Calculated properties

crystal; space group; system; method; remark; result
substitutional Mg at the Al site in an amorphous Al₂O₃ stack between TiN(001) electrodes with 5.2 extra O/nm²; -; 2.4 Å from the electrode's outer plane at interface 1, at a site bonded to 1 N + 5 O, 8.6×10¹³ per cm²; LAK; one site in one model; "defect-to-electrode electron transfer (Bader charge analysis) -0.40; Bader partial charge of Mg 1.76 e"
bare Ti(0001); -; "surface Ti atom (bonded to H and 9 Ti; level with the adsorbate-free surface's top heavy atom; one of 2 alike) beside reacted MeOH (split into CH3O (on Ti) and H (on Ti)), coverage 0.84 per nm²"; r2SCAN+rVV10; other products may be lower; "bond length d(Ti-H) 1.97 Å; smallest bonded Ti–Ti distance 2.76 Å; Ti-Ti bond length (max) 3.01 Å"
In-O bond scission in In(OH)₂(H₂O)-OSi(OH)₃ (In silicate cluster model) by H₂O₂ in water without O-O bond cleavage; -; 3 further explicit waters, etchant at 1 mol/L, a path on which the metal first binds the new group; LC-ωPBE-D3(BJ)/SMD//B3LYP-D4; "this method missed its lab check; a structure keeps a stray imaginary mode; the metal has fewer neighbors than in many solids, so may react far more easily than its film; the metal may hold too few waters; ωB97M-V's barriers on metals are below measured ones; forms with a further bridge, which can be much lower, were left out"; "overall free-energy barrier ΔG‡ (25 °C, largest climb from the reactants or any earlier minimum) 43.2 kJ mol⁻¹; per-bond log10 TST rate (rate in s⁻¹) for 1 M etchant at T = 25 °C 5.2"
SiHCl2 adsorbed on Si-terminated CoSi2(111) precovered with 9.0 Cl per nm²; -; 1.12 nm² cell; RPBE//rev-vdW-DF2; "the same calculation in rev-vdW-DF2 missed its lab check on clean surfaces; may include a further rebuilding of the surface"; "ΔE_form with HCl, SiH₄ and H₂ gases as the energy reference 1.29 eV; ΔE_ads relative to the clean surface (positive = weaker adsorption) 3.03 eV"
clean Cu(100) surface; -; C atom (bonded to H and 2 C, and to Cu of the surface) of intact adsorbed hexafluoroacetylacetone (enol), coverage 0.99 per nm²; PBEsol ΔSCF on r2SCAN+rVV10 geometries; not checked against measurements; core-level C 1s binding-energy shift (relative to C bonded to H and 2 C in gaseous Hhfac, after adding the adsorbate-free surface's work function) -2.72 eV
clean (101̄0) surface of AlN; -; "Cl atom (in Cl4Ta; bonded to Ta, and to Al of the surface; one of 3 alike) of reacted TaCl5 (split into Cl4Ta (on Al and N) and Cl (on Al)), coverage 1.08 per nm²"; HSE06 ΔSCF on r2SCAN+rVV10 geometries; "its lab check passed, but had no case like this; other products may be lower"; Cl 2p3/2 core-level binding energy (CLBE, from the surface's pre-adsorption vacuum level, aligned to one measured peak) 204.56 eV
amorphous HfO2 on monolayer MoS2; -; "O atom (bonded to 1 H at 0.99 Å and 3 Hf at 2.27 to 2.29 Å; bonded to the added H; 5.0 Å into the amorphous HfO2 from the interface) at interstitial H (charge +1; 5.4 Å into the amorphous HfO2 from the interface) in a stack"; HSE06 ΔSCF on HSE06+D3(BJ) geometries; "atoms' shifts narrowly missed their lab check; one small model of the interface"; O 1s core-level shift with respect to the mean binding energy in the interior of a-HfO₂ without the defect 1.66 eV
a-In-Ga-O (cation ratio In:Ga = 2:1); -; "Ga atom (bonded to 5 O; 3.47 Å from the defect) at an O vacancy (charge +2; the missing O was bonded to 2 In and 1 Ga; nearest metals Ga at 2.6 Å, In at 2.6 Å, In at 2.8 Å, In at 3.2 Å and In at 3.4 Å)"; r2SCAN; "such values missed their lab check; a learned potential made the glass; includes a lasting rearrangement of the glass"; "⁷¹Ga quadrupolar coupling constant C_Q -13.5 MHz; η_Q 0.23"
amorphous indium gallium zinc oxide with an atomic ratio of In:Ga:Zn = 2:1:2; -; "Zn atom (neighbours O at 1.91, 1.97, 2.00 and 2.07 Å; nearest metal Zn at 2.92 Å; 2.37 Å from the defect) at interstitial H (charge +1; as a hydroxyl; nearest metals Zn at 2.4 Å, Zn at 2.4 Å, In at 2.5 Å, In at 2.6 Å and Ga at 2.7 Å)"; r2SCAN; "such values missed their lab check; a learned potential made the glass"; "electric quadrupole interaction constant C_Q(⁶⁷Zn) 23.8 MHz; η_Q 0.41"
added magnesium atom in borosilicate glass with B:Si = 4:15; -; charge +2, Fermi level at mid-gap, mean over cells' lowest sites; PBEsol on r2SCAN geometries; "not checked against measurements; the glass is a bond-switching model"; "incorporation energy with respect to bulk Mg 0.30 eV; solution energy relative to an isolated Mg atom -1.42 eV"
polar orthorhombic (Pca21) ZrO2 with Al on 3.12% of the cation sites and Cl on 1.56% of the anion sites; -; stress-free, one quasi-random Zr31AlO63Cl cell, single domain, axis 1 the long one and 3 along the polarization as counted from fluorite; HSE06; not checked against measurements; "piezoelectric stress coefficient e33 -1.64 C m⁻²; piezoelectric stress coefficient e31 -2.50 C m⁻²; piezoelectric stress coefficient e32 -2.00 C m⁻²; piezoelectric stress coefficient e15 -0.44 C m⁻²; piezoelectric stress coefficient e24 0.55 C m⁻²"
elementary step CHCHCCH(O)CH₂CH₂CC* + O* → CHCHCCH(O)CH₂CHCC* + OH* on Rh(100); -; -; optB88-vdW//rev-vdW-DF2; the same calculation in rev-vdW-DF2 missed its lab check; activation energy relative to the separately adsorbed reactants 1.24 eV
hexagonal La₂O₃; -; silicon dopant on a lanthanum site adjacent to a nitrogen dopant on an oxygen site, charge 0, on the O site with 4 La at 2.37 to 2.45 Å, atom: N with 1 Si at 1.71 Å and 3 La at 2.50 to 2.62 Å, part of the defect; r2SCAN; -; ground-state q_Bader(N) -2.00 e
bare Ta(110); -; ordered monolayer of the carboxylic acid C12H24O2 (R-COOH → RCOO* + ½ H2, R = undecyl), 5.21 molecules per nm², 2 per cell; BEEF-vdW on rev-vdW-DF2 geometries; "this kind of calculation missed its lab check; such changes were mostly too negative; a carboxylate has bent over, and binds through its carbon too"; work function change upon coating -1.17 eV
HfZrO4; Pc; interstitial N, net spin 0 μB at charge +3 and 1 μB at charge +2, in a metastable form at charge +3; HSE06; -; "mass-weighted structural difference ΔQ = (Σ m_i ΔR_i²)^½ between charge states +3 and +2 2.87 amu^½ Å; maximum ionic displacement between the +3 and +2 charge states 0.34 Å"
gaseous NiCl2(SMe2); -; name: dichloro(dimethyl sulfide)nickel; CCSD(T)//ωB97X-D3(BJ); not checked against measurements; "vertical IE 9.55 eV; vertical first electron affinity 2.25 eV; adiabatic electron affinity (EA_a) 2.33 eV; vertical detachment energy of the anion 2.51 eV"
hafnon (HfSiO₄); -; hydrogen interstitial adjacent to a titanium dopant on a hafnium site, charge 0, C1 symmetry, local vibrational mode: the 3rd highest of 3, a bend or wag of H across its bond to O, in a phonon gap; PBEsol at r2SCAN's lattice; its lab check passed, but had no case like this; ω_harm 740 cm⁻¹
β-Ga2O3; C2/m; Ca on Ga's site next to a vacancy of Ga, on the Ga site with 4 O neighbours at a mean 1.84 Å and the Ga site with 6 O neighbours at a mean 2.00 Å, net spin 0 μB at charge -2 and 1 μB at charge -3, in a metastable form at charge -2; HISS; "one charge is never the lowest (negative U); may be a broken-symmetry spin state; the pair isn't bound at some charges; an unsure charge correction; this method missed its lab check"; "charge-state transition level (3−/2−) referenced to the VBM 2.29 eV; charge-state transition level (3−/2−) under the CBM 3.10 eV"
amorphous HfO₂ surface model (OH coverage = 6.7 nm⁻²); -; band of the symmetric C-H stretch of CH3 bonded to Si (3 modes per cell) at the reacting site after the step O-H* + SiMe3(NMe2) → O-SiMe3* + HNMe2, 1.2 nm² cell; PBEsol; "such values missed their lab check in r2SCAN+rVV10; one small patch, and a learned potential made the glass; the product may have lower forms"; intensity-weighted harmonic frequency ΣI_iω_i/ΣI_i 2935 cm⁻¹
bare TiC(100); -; ordered monolayer of the carboxylic acid C7H6O2 (R-COOH → RCOO* + ½ H2, R = phenyl); r2SCAN+rVV10 on rev-vdW-DF2 geometries; "not checked against measurements; a small difference, which magnifies errors"; "grafting energy per additional molecule between grafting densities of 3.06 and 3.57 nm⁻² (negative = favourable) -1.6 eV; grafting energy per additional molecule between grafting densities of 3.57 and 4.29 nm⁻² (negative = favourable) -1.7 eV"
aqueous speciation reaction [NbO(H₃SiO₄)(OH)₂(H₂O)₂] + H₄SiO₄ = [NbO(H₃SiO₄)₂(OH)(H₂O)₂] + H₂O; -; ligand, in any protonation state: silicate; LC-ωPBE-D3(BJ)/SMD//B3LYP-D4 with no outer waters; not checked against measurements, and ωB97M-V/SMD's mean absolute error on binding constants is 9.3 log units; log10(K_eq) at T = 25 °C 2.5
ZnO(0001) (wurtzite, hydroxylated, 5.6 bridging OH/nm²); -; "Al atom (in AlCl2; bonded to 2 Cl, and to 2 O of the surface) of reacted AlCl3 (split into AlCl2 (on O and Zn) and Cl (on Zn)), coverage 0.92 per nm²"; PBEsol ΔSCF on r2SCAN+rVV10 geometries; "its lab check passed, but had no case like this; the slab has an unscreened polarization field; the slab's own field lowers the top's lines by roughly 0.2 eV against the substrate's; its calibration, in a metal, may not carry over; other products may be lower"; Al 2p3/2 core-level binding energy (CLBE, from the surface's pre-adsorption vacuum level, aligned to one measured peak) 77.69 eV
P on Si's site with added H near the interface of pseudomorphic Si0.5Ge0.5 on Si(001); -; 3.4 Å into the Si from interface 1; r2SCAN; "one site in one model; the passivant doesn't stay bonded at the defect; its depth differs with its charge; not checked against measurements"; E_pass (vs. H₂ molecules, E_F at Si₀.₅Ge₀.₅ midgap, exothermic if negative) 0.92 eV
amorphous indium gallium zinc oxide with an atomic ratio of In:Ga:Zn = 1:4:1; -; O atom (neighbours Ga at 1.84 Å (which has 4 O), Ga at 1.88 Å (5 O), Ga at 1.93 Å (5 O)), defect-free, quenched sample 8; LAK ΔSCF on r2SCAN geometries; "not checked against measurements; a learned potential made the glass"; ΔBE(O 1s) relative to the O mean in the defect-free film 0.16 eV
3C-SiC; F-43m; vacancy of C next to interstitial H, 3C polytype, charge +1, Cs but nearly C2v symmetry, local vibrational mode: the 2nd highest of 2, a bend or wag of H across its bonds to Si and Si; RPBE at r2SCAN's lattice; may lie within the host's longitudinal optical band; harmonic frequency calculated in the 90-atom host supercell with one k-point 975 cm⁻¹
amorphous Al₂O₃ surface at a coverage of 7.2 F atoms per nm²; -; "C atom (bonded to 3 H and C; one of 2 alike) of intact adsorbed iPrOH, coverage 0.90 per nm²"; r2SCAN ΔSCF on r2SCAN+rVV10 geometries; "not checked against measurements; one small patch, and a learned potential made the glass; the surface is metastable, as it has a lower form"; "core-level C 1s binding-energy shift relative to C bonded to 3 H and C in gaseous iPrOH, a mean over 2 such atoms 0.87 eV; initial-state part of the C 1s shift (relative to C bonded to 3 H and C in gaseous iPrOH, a mean over 2 such atoms) 1.67 eV; final-state (screening) part of the C 1s shift (relative to C bonded to 3 H and C in gaseous iPrOH, a mean over 2 such atoms) -0.80 eV"
interstitial F in amorphous In-Ga-Zn oxide (In:Ga:Zn = 2:2:1); -; charge -1, as a fluoride ion, with F bonded to In at 2.19 Å, In at 2.23 Å, In at 2.46 Å; r2SCAN; a learned potential made the glass; "highest local vibrational mode frequency of the defect (harmonic, frozen host) 414 cm⁻¹; net charge on that F (Bader partitioning) -0.81 e"
an O vacancy with added H near the interface of amorphous ZrO2 on amorphous Al2O3; -; 1.8 Å into the amorphous ZrO2 from interface 1; HSE06; "one site in one model; not checked against measurements"; "binding energy of H relative to a free H atom (positive if bound), charge state +1 before and after binding 3.31 eV; binding energy E_b referenced to an isolated H atom, positive for a bound state, for the Fermi level at the conduction band minimum of amorphous ZrO₂ 2.79 eV"
F at the Cu(111)/Ta-terminated rock-salt TaN(111) coincidence interface; -; most stable site, one solute atom per 0.72 nm², matched at 13:9 surface cells, rotated by 13.9°, TaN strained by -2.3% and -2.3%; r2SCAN; "an idealized interface, with no sites tried inside the TaN; the partner has distorted"; "distance between the fluorine solute and its closest tantalum neighbor 2.12 Å; distance between the fluorine solute and its closest copper neighbor 2.26 Å; distance between the fluorine solute and its closest nitrogen neighbor 2.48 Å; q_Bader of the F solute -0.83 e; Voronoi volume of the F solute 10.7 Å3"
PH3 adsorbed on α-cristobalite SiO2(101) with 4.9 OCH3 per nm²; -; coverage 0.61 per nm², intact; ωB97M-V//r2SCAN+rVV10; not checked against measurements; adsorption energy, negative when adsorption is favourable -0.22 eV
Nb in place of one Si atom 3.5 Å below the Ni-terminated δ-Ni2Si(100) surface; -; axes b < a < c; BEEF-vdW on rescaled rev-vdW-DF2 geometries; "the same calculation in rev-vdW-DF2 missed its lab check on pure metals; the clean slab may be magnetic; metastable, as a structure with a displaced host atom lies lower"; substitution energy of Nb for Si relative to bulk Nb and bulk Si 1.85 eV
amorphous indium gallium zinc oxide with an atomic ratio of In:Ga:Zn = 2:3:1; -; O atom (bonded to 1 In and 2 Ga at 1.86 to 2.25 Å), defect-free, quenched sample 7; LAK on r2SCAN geometries; "such values missed their lab check; a learned potential made the glass; the sign means little, as η is near 1"; C_Q(¹⁷O) -4.10 MHz